tetragonal KBiNb$_2$O$_6$ (P4/mmm), under 10 GPa / DFT-PBE / change in volume: -4.924 %
paraelectric lead bismuth niobate, under 16 GPa / PBE+D3(BJ) / change in volume: -10.38 %
trigonal GeBiSb$_3$S$_7$ (P3m1), under 2 GPa / rVV10 / change in volume: -4.225 %
tetragonal TiVMnFe (P4mm), under 2.5 GPa / DFT-PBEsol / change in volume: -1.044 %